Relaxed structures from a DFT study of interstitial O at the Ga core of the 30° Shockley partial in GaSb (F-43m)

They can include metastable forms and reference structures, such as a clean host or a free molecule. Learned potentials proposed many of the starting structures, and made any amorphous part.

The defect in the perfect supercell (Ga288OSb288), relaxed in r2SCAN:
577
Lattice="22.5373 -21.2484 0 22.5373 21.2484 0 0 0 17.3492" pbc="T T T"
Sb 22.534 -18.597 0
Ga 25.038 -17.709 0
Sb 17.528 -15.054 -0.001
Sb 25.039 -15.053 0
Ga 20.031 -14.167 0
Ga 27.544 -14.167 0
Sb 12.522 -11.509 0
Sb 20.032 -11.511 0
Sb 27.545 -11.511 0
Ga 15.025 -10.623 0
Ga 22.536 -10.625 0
Ga 30.049 -10.624 0.001
Sb 15.026 -7.968 0.001
Sb 22.536 -7.969 0
Sb 30.06 -7.968 0.003
Ga 10.02 -7.081 0.001
Ga 17.529 -7.083 0
Ga 25.039 -7.083 -0.001
Sb 10.017 -4.426 0.001
Sb 17.528 -4.427 0.001
Ga 5.007 -3.54 0.002
Ga 12.521 -3.541 0
Ga 20.032 -3.542 0
Sb 5.007 -0.885 0.001
Sb 12.521 -0.885 0.001
Sb 20.033 -0.886 0.001
Sb 42.563 -0.897 -0.001
Ga 7.511 -0.001 0
Ga 15.024 0 0
Ga 22.537 -0.001 -0.001
Sb 7.51 2.654 0
Sb 15.025 2.656 0.001
Sb 22.538 2.655 0.001
Ga 10.014 3.538 0
Ga 17.529 3.542 0.001
Ga 25.042 3.542 -0.001
Ga 40.064 3.538 -0.001
Sb 10.011 6.193 -0.001
Sb 17.53 6.199 0.002
Sb 25.044 6.197 0.002
Ga 20.036 7.081 0.005
Ga 27.547 7.084 0
Sb 20.039 9.736 0.011
Sb 27.549 9.74 0.002
Ga 22.543 10.626 0.007
Ga 30.052 10.627 0
Sb 22.547 13.281 0.01
Sb 30.054 13.283 0.002
Ga 25.049 14.166 0.003
Sb 25.041 16.822 0.002
Ga 22.53 21.242 0.001
Ga 17.687 14.137 0.112
Sb 15.264 13.153 0.425
Sb 36.317 -4.464 2.126
Ga 21.282 -17.71 2.168
Sb 21.283 -15.054 2.168
Sb 28.796 -15.052 2.169
Ga 16.276 -14.166 2.167
Ga 23.787 -14.167 2.168
Sb 16.277 -11.51 2.168
Sb 23.788 -11.511 2.168
Sb 31.301 -11.512 2.169
Ga 11.27 -10.623 2.168
Ga 18.78 -10.624 2.168
Ga 26.292 -10.625 2.168
Sb 11.27 -7.967 2.17
Sb 18.78 -7.968 2.168
Sb 26.293 -7.969 2.167
Sb 33.821 -7.975 2.167
Ga 13.773 -7.082 2.169
Ga 21.284 -7.083 2.168
Ga 28.797 -7.084 2.165
Sb 6.26 -4.425 2.17
Sb 13.772 -4.426 2.169
Sb 21.284 -4.427 2.168
Sb 28.796 -4.428 2.16
Ga 38.812 -3.56 2.164
Ga 8.764 -3.54 2.17
Ga 16.275 -3.541 2.168
Ga 23.788 -3.542 2.166
Ga 31.301 -3.543 2.154
Sb 1.252 -0.883 2.17
Sb 8.765 -0.885 2.169
Sb 16.276 -0.885 2.169
Sb 23.789 -0.886 2.167
Sb 31.301 -0.886 2.159
Sb 38.811 -0.9 2.162
Ga 3.756 0.001 2.17
Ga 11.269 0.001 2.169
Ga 18.78 0 2.168
Ga 26.292 0 2.164
Ga 33.806 0.001 2.153
Ga 41.314 -0.008 2.167
Sb 41.316 2.65 2.167
Sb 3.755 2.656 2.169
Sb 11.269 2.657 2.169
Sb 18.782 2.656 2.169
Sb 26.294 2.656 2.167
Sb 33.804 2.657 2.161
Ga 6.259 3.541 2.169
Ga 13.773 3.544 2.169
Ga 21.286 3.54 2.169
Ga 28.797 3.543 2.165
Ga 36.309 3.539 2.164
Sb 13.772 6.201 2.168
Sb 21.288 6.196 2.173
Sb 28.799 6.199 2.168
Sb 36.31 6.196 2.166
Ga 8.764 7.081 2.17
Ga 16.283 7.072 2.18
Ga 23.792 7.083 2.171
Ga 31.301 7.087 2.166
Sb 16.287 9.731 2.187
Sb 23.794 9.739 2.174
Sb 31.303 9.742 2.168
Ga 11.269 10.62 2.174
Ga 18.8 10.613 2.19
Ga 26.298 10.626 2.171
Sb 26.3 13.282 2.173
Ga 21.371 14.173 2.218
Ga 28.802 14.169 2.17
Sb 21.283 16.825 2.166
Ga 23.787 17.71 2.169
Sb 18.896 13.265 2.271
Ga 36.325 -7.113 2.366
Sb 22.536 -18.593 4.338
Ga 25.04 -17.708 4.338
Sb 17.528 -15.053 4.335
Sb 25.04 -15.052 4.337
Ga 20.031 -14.167 4.336
Ga 27.544 -14.166 4.338
Sb 12.522 -11.509 4.336
Sb 20.032 -11.511 4.336
Sb 27.544 -11.511 4.337
Ga 15.025 -10.624 4.336
Ga 22.535 -10.625 4.336
Ga 30.048 -10.624 4.337
Sb 15.025 -7.968 4.337
Sb 22.535 -7.969 4.336
Sb 30.049 -7.969 4.334
Ga 10.019 -7.082 4.338
Ga 17.528 -7.082 4.336
Ga 25.039 -7.083 4.334
Ga 32.554 -7.084 4.326
Sb 10.017 -4.426 4.339
Sb 17.527 -4.427 4.337
Sb 25.039 -4.428 4.333
Sb 32.556 -4.428 4.321
Sb 40.069 -4.43 4.34
Ga 35.066 -3.553 4.288
Ga 5.008 -3.539 4.339
Ga 12.52 -3.541 4.338
Ga 20.03 -3.541 4.335
Ga 27.543 -3.541 4.328
Sb 5.009 -0.884 4.339
Sb 12.521 -0.885 4.338
Sb 20.032 -0.886 4.336
Sb 27.544 -0.885 4.331
Sb 35.057 -0.894 4.319
Sb 42.57 -0.888 4.338
Ga -0.001 -0.001 4.339
Ga 7.513 0 4.338
Ga 15.024 0 4.337
Ga 22.535 0 4.335
Ga 30.048 0 4.327
Ga 37.561 -0.007 4.329
Sb 7.512 2.656 4.338
Sb 15.024 2.656 4.338
Sb 22.538 2.655 4.337
Sb 30.049 2.656 4.332
Sb 37.561 2.651 4.332
Ga 10.016 3.541 4.338
Ga 17.53 3.536 4.34
Ga 25.041 3.542 4.335
Ga 32.553 3.545 4.328
Ga 40.064 3.539 4.335
Sb 10.017 6.196 4.339
Sb 17.535 6.191 4.348
Sb 25.043 6.198 4.338
Sb 32.554 6.2 4.333
Ga 12.521 7.08 4.34
Ga 20.041 7.074 4.348
Ga 27.547 7.085 4.336
Ga 35.058 7.084 4.334
Sb 12.523 9.736 4.342
Sb 27.549 9.74 4.338
Ga 22.548 10.62 4.347
Ga 30.051 10.63 4.336
Sb 30.053 13.284 4.339
Sb 25.043 16.824 4.339
Ga 20.037 17.704 4.34
Sb 20.044 9.727 4.358
Ga 15.031 10.611 4.364
Sb 22.588 13.276 4.381
Ga 17.554 14.165 4.386
Ga 25.078 14.169 4.358
Sb 15.053 13.263 4.485
Ga 21.283 -17.707 6.506
Sb 21.284 -15.051 6.505
Sb 28.797 -15.051 6.506
Ga 16.276 -14.166 6.504
Ga 23.787 -14.166 6.505
Sb 16.277 -11.51 6.505
Sb 23.787 -11.51 6.505
Sb 31.301 -11.509 6.505
Ga 11.271 -10.623 6.505
Ga 18.78 -10.624 6.505
Ga 26.291 -10.624 6.504
Sb 11.271 -7.968 6.507
Sb 18.779 -7.968 6.504
Sb 26.29 -7.969 6.502
Sb 33.802 -7.966 6.504
Ga 13.774 -7.082 6.506
Ga 21.281 -7.083 6.503
Ga 28.793 -7.082 6.499
Sb 6.261 -4.425 6.509
Sb 13.773 -4.427 6.506
Sb 21.281 -4.427 6.503
Sb 28.795 -4.426 6.495
Sb 36.305 -4.419 6.481
Ga 8.765 -3.541 6.508
Ga 16.276 -3.541 6.506
Ga 23.784 -3.541 6.5
Ga 31.3 -3.541 6.488
Ga 38.813 -3.543 6.504
Sb 1.253 -0.885 6.508
Sb 8.765 -0.886 6.507
Sb 16.276 -0.886 6.506
Sb 23.787 -0.886 6.502
Sb 31.299 -0.885 6.494
Sb 38.812 -0.886 6.502
Ga 3.756 0.001 6.507
Ga 11.269 -0.001 6.507
Ga 18.781 -0.003 6.506
Ga 26.289 0.002 6.498
Ga 33.804 0 6.485
Ga 41.317 -0.001 6.505
Sb 3.756 2.656 6.506
Sb 11.268 2.655 6.507
Sb 18.783 2.652 6.508
Sb 26.292 2.657 6.502
Sb 33.804 2.657 6.494
Sb 41.317 2.655 6.504
Ga 6.26 3.541 6.506
Ga 13.773 3.539 6.508
Ga 21.288 3.537 6.508
Ga 28.795 3.544 6.499
Ga 36.309 3.541 6.499
Sb 13.774 6.195 6.509
Sb 21.291 6.192 6.515
Sb 28.798 6.2 6.503
Sb 36.31 6.197 6.502
Ga 8.764 7.083 6.507
Ga 16.281 7.072 6.517
Ga 23.795 7.08 6.51
Ga 31.299 7.093 6.497
Sb 16.287 9.726 6.525
Sb 23.797 9.735 6.515
Sb 31.302 9.746 6.503
Ga 11.268 10.626 6.507
Ga 18.788 10.621 6.522
Ga 26.3 10.624 6.51
Sb 18.802 13.277 6.548
Sb 26.316 13.279 6.524
Ga 21.303 14.167 6.529
Ga 28.814 14.168 6.515
Sb 21.289 16.822 6.511
Ga 23.792 17.708 6.51
Ga 36.3 -7.07 6.587
Ga 35.05 -3.53 8.641
Sb 22.536 -18.592 8.675
Ga 25.04 -17.707 8.675
Sb 25.04 -15.051 8.674
Sb 17.528 -15.05 8.673
Ga 20.032 -14.165 8.674
Ga 27.543 -14.166 8.674
Sb 12.523 -11.508 8.673
Sb 20.032 -11.509 8.674
Sb 27.542 -11.51 8.673
Ga 15.026 -10.623 8.674
Ga 22.535 -10.624 8.673
Ga 30.045 -10.623 8.672
Sb 15.027 -7.968 8.675
Sb 22.531 -7.968 8.671
Sb 30.04 -7.967 8.67
Ga 10.024 -7.083 8.679
Ga 17.53 -7.082 8.674
Ga 25.032 -7.081 8.667
Ga 32.542 -7.078 8.664
Sb 10.017 -4.427 8.677
Sb 17.528 -4.427 8.674
Sb 25.034 -4.426 8.667
Sb 32.547 -4.422 8.658
Sb 40.065 -4.425 8.676
Ga 5.01 -3.54 8.678
Ga 12.521 -3.542 8.676
Ga 20.032 -3.543 8.674
Ga 27.535 -3.537 8.659
Sb 5.009 -0.885 8.676
Sb 12.521 -0.887 8.676
Sb 20.034 -0.887 8.674
Sb 27.539 -0.882 8.665
Sb 35.051 -0.873 8.658
Sb 42.569 -0.885 8.675
Ga -0.001 0 8.676
Ga 7.513 0 8.676
Ga 15.025 -0.002 8.676
Ga 22.537 -0.002 8.673
Ga 30.042 0.005 8.659
Ga 37.558 0.003 8.669
Sb 7.512 2.655 8.675
Sb 15.026 2.653 8.676
Sb 22.539 2.653 8.676
Sb 30.046 2.661 8.666
Sb 37.561 2.658 8.67
Ga 10.016 3.541 8.675
Ga 17.531 3.534 8.678
Ga 25.043 3.54 8.673
Ga 40.065 3.542 8.673
Ga 32.544 3.563 8.65
Sb 10.016 6.197 8.675
Sb 17.535 6.188 8.681
Sb 25.046 6.195 8.677
Sb 32.55 6.213 8.663
Ga 12.52 7.082 8.676
Ga 20.037 7.08 8.682
Ga 27.549 7.083 8.674
Ga 35.059 7.085 8.67
Sb 12.52 9.738 8.675
Sb 20.04 9.735 8.688
Sb 27.55 9.738 8.678
Ga 15.024 10.624 8.685
Ga 22.543 10.623 8.682
Ga 30.053 10.625 8.675
Sb 15.031 13.281 8.713
Sb 22.549 13.279 8.694
Sb 30.06 13.281 8.682
Ga 17.537 14.168 8.707
Ga 25.051 14.167 8.685
Sb 25.044 16.823 8.679
Ga 20.033 17.708 8.678
Ga 21.283 -17.707 10.843
Sb 21.283 -15.051 10.843
Sb 28.796 -15.052 10.843
Ga 16.278 -14.162 10.842
Ga 23.787 -14.166 10.842
Sb 16.278 -11.507 10.843
Sb 23.786 -11.51 10.842
Sb 31.297 -11.509 10.841
Ga 11.271 -10.625 10.843
Ga 18.782 -10.622 10.843
Ga 26.289 -10.624 10.841
Ga 33.799 -10.619 10.837
Sb 11.274 -7.969 10.846
Sb 18.782 -7.967 10.843
Sb 26.277 -7.968 10.836
Sb 33.795 -7.963 10.832
Ga 13.777 -7.084 10.845
Ga 21.286 -7.082 10.843
Ga 28.773 -7.078 10.827
Ga 36.298 -7.071 10.842
Sb 6.261 -4.426 10.847
Sb 13.773 -4.428 10.844
Sb 21.284 -4.427 10.842
Sb 28.78 -4.422 10.827
Sb 36.294 -4.409 10.811
Ga 8.765 -3.542 10.845
Ga 16.277 -3.542 10.844
Ga 23.787 -3.541 10.84
Ga 31.279 -3.532 10.817
Ga 38.803 -3.537 10.837
Sb 1.251 -0.885 10.845
Sb 8.764 -0.886 10.844
Sb 16.277 -0.887 10.844
Sb 23.789 -0.886 10.842
Sb 31.291 -0.875 10.826
Sb 38.81 -0.882 10.839
Ga 3.755 0 10.844
Ga 11.268 -0.001 10.844
Ga 18.782 -0.005 10.844
Ga 26.292 0 10.839
Ga 41.315 0 10.843
Ga 33.778 0.056 10.795
Sb 18.784 2.65 10.845
Sb 3.755 2.656 10.844
Sb 11.268 2.654 10.844
Sb 26.294 2.655 10.842
Sb 33.793 2.698 10.819
Sb 41.317 2.657 10.842
Ga 6.259 3.541 10.843
Ga 13.773 3.538 10.844
Ga 21.287 3.539 10.845
Ga 28.797 3.543 10.839
Ga 36.31 3.546 10.838
Sb 13.774 6.194 10.843
Sb 21.29 6.194 10.848
Sb 28.799 6.198 10.842
Sb 36.311 6.201 10.841
Ga 8.762 7.083 10.843
Ga 16.279 7.075 10.846
Ga 23.793 7.082 10.846
Ga 31.302 7.085 10.841
Sb 16.283 9.73 10.846
Sb 23.795 9.737 10.849
Sb 31.304 9.74 10.844
Ga 26.298 10.625 10.846
Ga 28.804 14.167 10.848
Sb 21.285 16.822 10.847
Ga 23.789 17.707 10.847
Ga 18.785 10.624 10.854
Sb 18.787 13.279 10.875
Sb 26.301 13.28 10.852
Ga 21.291 14.166 10.859
Ga 34.993 -3.414 12.899
Sb 22.535 -18.593 13.012
Ga 25.039 -17.708 13.012
Sb 25.039 -15.052 13.011
Sb 17.53 -15.047 13.011
Ga 20.034 -14.163 13.012
Ga 27.542 -14.166 13.011
Sb 12.523 -11.51 13.012
Sb 20.034 -11.508 13.012
Sb 27.541 -11.51 13.01
Ga 15.026 -10.624 13.012
Ga 22.537 -10.623 13.012
Ga 30.043 -10.621 13.007
Sb 15.028 -7.968 13.013
Sb 22.537 -7.968 13.013
Sb 30.016 -7.963 12.993
Ga 10.021 -7.083 13.013
Ga 17.53 -7.083 13.013
Ga 25.041 -7.082 13.013
Ga 32.506 -7.072 12.976
Sb 10.018 -4.427 13.014
Sb 17.529 -4.427 13.013
Sb 25.038 -4.426 13.009
Sb 32.532 -4.41 12.978
Sb 40.059 -4.424 13.006
Ga 5.007 -3.541 13.015
Ga 12.522 -3.542 13.013
Ga 20.033 -3.542 13.012
Ga 27.541 -3.54 13.005
Sb 5.007 -0.886 13.013
Sb 12.521 -0.887 13.013
Sb 20.034 -0.887 13.013
Sb 27.544 -0.885 13.007
Sb 42.566 -0.886 13.012
Sb 35.028 -0.791 12.959
Ga 7.511 -0.001 13.013
Ga 15.025 -0.002 13.013
Ga 22.537 -0.001 13.011
Ga 30.048 0.004 13.003
Ga 37.562 0.007 13.009
Sb 7.511 2.654 13.012
Sb 15.025 2.654 13.013
Sb 22.539 2.655 13.013
Sb 30.048 2.659 13.008
Sb 37.564 2.662 13.009
Ga 10.015 3.539 13.012
Ga 17.531 3.534 13.012
Ga 25.042 3.541 13.011
Ga 32.551 3.547 13.008
Ga 40.067 3.546 13.01
Sb 10.013 6.195 13.011
Sb 17.534 6.189 13.012
Sb 25.044 6.197 13.014
Sb 32.553 6.202 13.011
Ga 12.518 7.077 13.009
Ga 20.037 7.079 13.016
Ga 27.547 7.084 13.012
Ga 35.059 7.083 13.011
Sb 12.514 9.732 13.002
Sb 20.038 9.735 13.02
Sb 27.549 9.739 13.014
Ga 15.015 10.615 13.002
Ga 22.542 10.623 13.018
Ga 30.052 10.626 13.012
Sb 15.021 13.269 12.978
Sb 22.545 13.279 13.024
Sb 30.055 13.281 13.015
Ga 17.519 14.171 13.036
Ga 25.048 14.167 13.019
Sb 25.04 16.822 13.016
Ga 20.028 17.705 13.013
Ga 22.534 21.247 13.013
Ga 36.136 -6.903 14.911
Sb 36.226 -4.283 15.029
Sb 33.741 -7.976 15.133
Ga 21.283 -17.708 15.181
Sb 21.284 -15.052 15.18
Sb 28.793 -15.054 15.18
Ga 16.277 -14.165 15.18
Ga 23.788 -14.166 15.181
Sb 16.277 -11.51 15.181
Sb 23.788 -11.51 15.181
Sb 31.292 -11.514 15.178
Ga 11.271 -10.623 15.18
Ga 18.781 -10.624 15.181
Ga 26.292 -10.624 15.181
Ga 33.793 -10.629 15.162
Sb 11.272 -7.968 15.182
Sb 18.781 -7.968 15.181
Sb 26.294 -7.968 15.182
Ga 13.775 -7.082 15.181
Ga 21.285 -7.083 15.181
Ga 28.799 -7.082 15.183
Sb 6.261 -4.426 15.183
Sb 13.773 -4.427 15.181
Sb 21.284 -4.428 15.181
Sb 28.794 -4.426 15.173
Ga 38.773 -3.562 15.16
Ga 8.765 -3.541 15.182
Ga 16.277 -3.541 15.181
Ga 23.787 -3.541 15.179
Ga 31.297 -3.538 15.161
Sb 1.249 -0.887 15.182
Sb 8.764 -0.886 15.181
Sb 16.277 -0.886 15.181
Sb 23.789 -0.886 15.179
Sb 31.3 -0.882 15.171
Sb 38.811 -0.898 15.178
Ga 3.753 -0.001 15.182
Ga 11.268 -0.001 15.181
Ga 18.781 -0.001 15.182
Ga 26.293 0 15.177
Ga 33.803 0.007 15.176
Ga 41.311 -0.002 15.18
Sb 3.753 2.654 15.181
Sb 11.268 2.655 15.18
Sb 18.782 2.655 15.183
Sb 26.294 2.656 15.179
Sb 33.803 2.662 15.179
Sb 41.316 2.655 15.179
Ga 6.257 3.539 15.18
Ga 13.772 3.539 15.181
Ga 21.287 3.54 15.182
Ga 28.797 3.543 15.178
Ga 36.309 3.541 15.179
Sb 13.772 6.195 15.179
Sb 21.288 6.196 15.185
Sb 28.798 6.199 15.18
Sb 36.31 6.197 15.179
Ga 8.758 7.079 15.179
Ga 16.278 7.074 15.177
Ga 23.792 7.083 15.183
Ga 31.301 7.087 15.179
Sb 16.285 9.729 15.164
Sb 23.793 9.739 15.186
Sb 31.303 9.742 15.181
Ga 18.789 10.62 15.19
Ga 26.297 10.625 15.183
Sb 18.783 13.273 15.204
Sb 26.302 13.281 15.185
Ga 21.286 14.164 15.189
Ga 28.804 14.168 15.183
Sb 21.279 16.819 15.184
Ga 23.784 17.705 15.184
O 37.011 -6.885 16.495
Ga 32.567 -7.078 17.339
Sb 40.035 -4.462 17.338
Sb 25.04 -4.427 17.347
Sb 32.55 -4.425 17.331
Ga 35.06 -3.562 17.296
Ga 27.544 -3.541 17.342
Sb 27.544 -0.885 17.345
Sb 35.056 -0.899 17.341
Ga 30.048 0.001 17.341
Ga 37.558 -0.008 17.343
Sb 37.561 2.65 17.346
Sb 30.049 2.657 17.345
Ga 32.551 3.548 17.345
Sb 32.553 6.203 17.347
Ga 12.514 7.077 17.345
Ga 35.058 7.084 17.347
Sb 12.5 9.734 17.341
Ga 15.018 10.549 17.337
Ga 20 17.692 17.344
